[PBEsol] VCuAl, film with its surfaces parallel to the (001) planes, ≈8 Å thick, Cu → Ag substitution at the outermost Cu sites: mean distance to the nearest neighbour = 2.585 Å, height between the outermost atoms = 7.463 Å, distance from a replaced site to the nearest atom of the rest of the film = 2.664 Å
[r2SCAN] Mg3HfAu4 [P4/mmm], (110) surface, 9.1 Å film: mean distance to the nearest neighbour = 2.806 Å, distance between the film's outermost nuclei = 7.093 Å, shortest distance between two atoms = 2.744 Å
[PBEsol] Ba₂Pt₃, film with its surfaces parallel to the (110) planes, ≈7 Å thick, Pt → Pd substitution at the outermost Pt sites: mean distance to the nearest neighbour = 2.771 Å, height between the outermost atoms = 6.446 Å, distance from a replaced site to the nearest atom of the rest of the film = 2.659 Å
[r2SCAN] L12 AuCu₃(311) slab, 6.7 Å thick: mean distance to the nearest neighbour = 2.518 Å, distance between the film's outermost nuclei = 5.453 Å, shortest distance between two atoms = 2.457 Å
[PBEsol] Fe5Si [Cmmm], (010) surface, 5.9 Å film: mean distance to the nearest neighbour = 2.365 Å, distance between the film's outermost nuclei = 3.850 Å, shortest distance between two atoms = 2.352 Å
[PBEsol] MnCo3 [R-3m], (0001) surface, 9.9 Å film: mean distance to the nearest neighbour = 2.400 Å, distance between the film's outermost nuclei = 7.834 Å, shortest distance between two atoms = 2.398 Å
[rVV10] GdSI [#59], two-dimensional structure, 2-layer slab: mean distance to the nearest neighbour = 2.867 Å, height between the outermost atoms = 15.90 Å, mean spacing of the layers = 9.088 Å
[r2SCAN] PdPtGe(101̄0) slab [#186], 7.1 Å thick: mean distance to the nearest neighbour = 2.443 Å, distance between the film's outermost nuclei = 5.909 Å, shortest distance between two atoms = 2.356 Å
[PBEsol] ZrRhCuIn, (110) film, about 9 Å thick, with Au for the outermost Cu: mean distance to the nearest neighbour = 2.687 Å, height between the outermost atoms = 7.196 Å, distance from a replaced site to the nearest atom of the rest of the film = 2.806 Å
[r2SCAN] CaPtZn3 [Cmcm], (110) surface, 5.1 Å film: mean distance to the nearest neighbour = 2.535 Å, distance between the film's outermost nuclei = 3.099 Å, shortest distance between two atoms = 2.446 Å
[PBEsol] Cs2Rh2NiS4 [Fmmm], (110) surface, 7.6 Å film: mean distance to the nearest neighbour = 2.487 Å, distance between the film's outermost nuclei = 6.283 Å, shortest distance between two atoms = 2.173 Å
[HSE06] Li2S [Pnma], (010) surface, 7.5 Å film: mean distance to the nearest neighbour = 2.337 Å, distance between the film's outermost nuclei = 6.082 Å, shortest distance between two atoms = 2.302 Å
[r2SCAN+D3(BJ)] ordered In₀.₅Ga₀.₅S₀.₇₅Se₀.₂₅ [#8], two-dimensional structure, 2-layer slab: mean distance to the nearest neighbour = 2.387 Å, height between the outermost atoms = 13.12 Å, mean spacing of the layers = 8.089 Å
[r2SCAN] BaNiRuGe₂(100) slab [#119], 4.0 Å thick: mean distance to the nearest neighbour = 2.529 Å, distance between the film's outermost nuclei = 3.714 Å, shortest distance between two atoms = 2.248 Å
[PBEsol] Ru₂Ir₂Co(112̄0) slab [#160], 8.0 Å thick: mean distance to the nearest neighbour = 2.508 Å, distance between the film's outermost nuclei = 6.482 Å, shortest distance between two atoms = 2.388 Å
[r2SCAN] Rh₇Al₃(100) slab [#12], 12.8 Å thick: mean distance to the nearest neighbour = 2.506 Å, distance between the film's outermost nuclei = 11.24 Å, shortest distance between two atoms = 2.466 Å